{"compound": "tetragonal ScTiNi4Al2", "space_group": "P4/mmm", "system": "In_Al (14-fold site), 1 in 8", "method": "DFT-r2SCAN", "density of states N(E) averaged over approximately EF ± 0.4 eV [states/eV per atom]": 0.637}
{"compound": "Ba2Ca7", "space_group": "P-31m", "method": "DFT-r2SCAN", "cell volume per atom [A^3/atom]": 47.5}
{"compound": "tetragonal Al2GeTe (110)", "space_group": "I-42d", "system": "6.3 Å film", "method": "DFT-r2SCAN", "ionization energy [eV]": 5.09}
{"compound": "tetragonal Ag2CuInS4 (100)", "space_group": "I-4", "system": "11.2 Å film", "method": "HSEsol", "theoretical energy band gap [eV]": 0.00}
{"compound": "tetragonal Cu2ZnGeTe4", "space_group": "I-4", "system": "Si_Te, 1 in 16", "method": "DFT (LDA)", "remark": "doubtful: it includes the strain energy of another functional's geometry", "substitution energy [eV]": 1.49}
{"compound": "Ba3AuAg3", "system": "(100) slab, about 11 Å thick (on the ordered crystal's own axes), with Cu for the outermost Ag", "method": "DFT-HSE06", "theoretical energy band gap [eV]": 0.00}
{"compound": "triclinic In2AlGaSe4", "space_group": "P1", "method": "HLE16", "average electron effective mass [m₀]": 0.26}
{"compound": "Zr9Si15Ge2C22", "space_group": "P3", "system": "close pair", "method": "DFT-PBEsol", "theoretical gap between the highest occupied and lowest unoccupied levels [eV]": 0.000}